Calculated properties

Task: estimate the LAK on r2SCAN geometries result for an O atom (bonded to 2 Ga and 1 Zn; 3.28 Å from the defect) at an O vacancy holding two H (charge +2; as one H on metal and a hydroxyl; the missing O was bonded to 2 Ga and 1 Zn; nearest metals Ga at 1.8 Å, Ga at 1.9 Å, Zn at 3.2 Å, Ga at 3.4 Å and Ga at 3.5 Å) in amorphous gallium zinc oxide with an atomic Ga:Zn ratio of 2:1 (remark: such values missed their lab check; a learned potential made the glass).
Answer: C_Q(¹⁷O) 5.04 MHz

Q: What does r2SCAN+rVV10 on rescaled r2SCAN geometries give for vacancy-trapped bromine in Al in Fm3̄m, cubic (remark: not checked against measurements; the small cell strains the interstitial, raising its energy)?
A: The log10 of the vacancy-to-host-atom ratio at which half of the bromine is trapped at 100 °C is -48.4, the log10 of the vacancy-to-host-atom ratio at which half of the bromine is trapped at 400 °C is -27.2 and the log10 of the vacancy-to-host-atom ratio at which half of the bromine is trapped at 800 °C is -17.3.

Task: estimate the DD-PBE0 on HSE06 geometries result for Tc on Ga's site in InGaZnO4 in P2/m (Ga and Zn ordered in rows, charge +1, spin 3/2, about Cs symmetry, nucleus: Zn with 4 O at 1.96 to 2.02 Å, 3.41 Å from the atom with the most spin, mean of 2 alike) (remark: the isotropic part lacks core polarization).
Answer: ⁶⁷Zn Fermi contact parameter a 4.24 MHz and axial hyperfine parameter b(⁶⁷Zn) (where A∥ = a + 2b) 0.31 MHz

Task: estimate the PBE0-D3(BJ)//ωB97X-D3(BJ) result for the vapor-phase exchange reaction [Rh(acac)(cod)] + BCl₃ → [Rh(cod)Cl] + BCl₂OC(CH₃)(CHC(CH₃)(O)) (acac: acetylacetonate, cod: 1,5-cyclooctadiene) (remark: not checked against measurements).
Answer: enthalpy of the singlet transition state for step 2 of 2 relative to the separated reactants at 298 K -35.7 kJ/mol

Task: estimate the r2SCAN ΔSCF on r2SCAN+rVV10 geometries result for an O atom (in C9H21O3Ti; bonded to C and Ti; one of 2 alike) of the adsorbed product of the step O-H* + Ti(OiPr)4 → O-Ti(OiPr)3* + iPrOH on hydroxylated (001) face of monoclinic-phase ZrO₂ bearing 7.5 bridging OH groups per square nanometer (coverage 0.93 per nm²) (remark: not checked against measurements; the product may have lower forms).
Answer: O 1s XPS chemical shift vs. O bonded to C and Ti in gaseous Ti(O-i-Pr)4 -0.51 eV, initial-state part of the O 1s shift (relative to O bonded to C and Ti in gaseous Ti(OiPr)4) 0.61 eV and final-state (screening) part of the O 1s shift (relative to O bonded to C and Ti in gaseous Ti(OiPr)4) -1.12 eV

Task: estimate the r2SCAN result for the bound N–vacancy pair, with the vacancy on the C site, in Mo₂C in Pbcn, orthorhombic (N next to 6 Mo).
Answer: Bader charge on N -1.54 e and N Bader volume 8.7 Å^3

Q: What does a mean-field microkinetic model on RPBE//rev-vdW-DF2 (worse than guessing on published processes) give for thermal IrSi ALD on IrSi(011) (Si termination, b < a < c) with Ir(CH₂CHCH₂)₃ precursor followed by SiH₃CH₃ co-reactant (doses: 10 Pa for 2 s then 100 Pa for 10 s, with 5 s purges) (remark: this model missed its lab check; growth from the precursor alone may be false; the model has no sink for the precursor's carbon, so any that stays limits growth; no growth of IrSi; that may be false, as this functional puts deposition too far uphill; not yet steady)?
A: The net number of Ir atoms deposited per unit area per cycle at 100 °C is 0.00 atoms/nm² and the net number of Si atoms deposited per unit area per cycle at 100 °C is 0.010 atoms/nm².

Task: estimate the transition-state theory with Eckart tunneling on PBE0-D3(BJ)//ωB97X-D3(BJ) result for the gas-phase protolysis Ru(dmpd)2 + N2H4 → Ru(NH2NH)(dmpd) + Hdmpd (Hdmpd: 2,4-dimethyl-1,3-pentadiene, dmpd: 2,4-dimethylpentadienyl) (remark: the same calculation in ωB97M-V missed its lab check on rates).
Answer: log₁₀[k∞(100 °C)/(cm³ molec⁻¹ s⁻¹)] -22.6, log₁₀[k∞(200 °C)/(cm³ molec⁻¹ s⁻¹)] -20.5, log₁₀[k∞(300 °C)/(cm³ molec⁻¹ s⁻¹)] -19.4 and log₁₀[k∞(400 °C)/(cm³ molec⁻¹ s⁻¹)] -18.7